Calculated properties

According to HISS, amorphous indium gallium oxide (In:Ga = 2:1 in atomic ratio) with interstitial hydrogen (180-atom sample no. 3, Fermi level at the conduction band minimum, against ½H2) (remark: a learned potential made the glass; not checked against measurements; includes a lasting rearrangement of the glass) has an energy of formation at the most favourable site as a hydroxyl group with two neighbouring trapped electrons (charge -1) of 0.11 eV. According to HSE06, H interstitial defect in amorphous InGaZnO4, cooling rate = 270 K/ps (168-atom sample no. 5, Fermi level at the conduction band minimum, against ½H2) (remark: a learned potential made the glass; not checked against measurements; includes a lasting rearrangement of the glass) has an energy of formation at the most favourable site as a hydroxyl group with two neighbouring trapped electrons (charge -1) of -1.07 eV. According to r²SCAN, oxygen vacancy (V_O) in amorphous indium gallium zinc oxide with In:Ga:Zn = 3:1:1 (168-atom sample no. 7, Fermi level at the conduction band minimum, against ½O2) (remark: a learned potential made the glass; not checked against measurements) has an E_f at the most stable site (q = +2) of 1.58 eV and an E_f at the most stable site (q = 0) of 2.56 eV. According to DD-PBE0, an O vacancy in amorphous Ga-Zn oxide (Ga:Zn = 1:5) (150-atom sample no. 6, Fermi level at the conduction band minimum, against ½O2) (remark: a learned potential made the glass; not checked against measurements) has an E_f at the most stable site (q = 0) of 2.80 eV. At the DD-PBE0 level, interstitial H in a non-crystalline In-Ga-Zn mixed oxide (In:Ga:Zn = 10:1:1 by moles of metal) (177-atom sample no. 6, Fermi level at the conduction band minimum, against ½H2) (remark: a learned potential made the glass; not checked against measurements) shows an E_f at the most stable site (q = +1) of -1.27 eV and a defect formation energy at the lowest-energy site (q = -1, only the hydride counted for q = -1) of 0.37 eV. According to r²SCAN, oxygen vacancy in amorphous In–Zn–O (In:Zn = 1:5) (150-atom sample no. 4, Fermi level at the conduction band minimum, against ½O2) (remark: a learned potential made the glass; not checked against measurements; corrected for the glass's own relaxation) has an E_f at the most stable site (q = +2) of 1.53 eV. At the HSE06 level, amorphous indium gallium oxide (In:Ga = 1:2 in atomic ratio) with interstitial hydrogen (180-atom sample no. 8, Fermi level at the conduction band minimum, against ½H2) (remark: a learned potential made the glass; not checked against measurements; includes a lasting rearrangement of the glass) shows an energy of formation at the most favourable site as a hydroxyl group with two neighbouring trapped electrons (charge -1) of -0.10 eV. According to r²SCAN, oxygen vacancy (V_O) in amorphous indium gallium zinc oxide with In:Ga:Zn = 1:1:4 (156-atom sample no. 5, Fermi level at the conduction band minimum, against ½O2) (remark: a learned potential made the glass; not checked against measurements; corrected for the glass's own relaxation) has an E_f at the most stable site (q = +2) of 2.07 eV.